Computed values

Pb2HgSeTe2 in Imm2 by PET-OMat-S (machine-learned potential) → wavenumber of the lowest-lying optical phonon at the Brillouin zone centre (negative if imaginary) -26.71 1/cm
AlHf4N4 in I4/m, pressurized to 8 GPa by r2SCAN → wavenumber of the lowest-lying optical phonon at the Brillouin zone centre (negative if imaginary) 121.1 1/cm